| Crystal | Space group | Case | Functional | V/N [Å³/atom] |
|---|---|---|---|---|
| VPd | Pmma | -0.75% uniaxial strain along [100] | MEAM (force field) | 14 |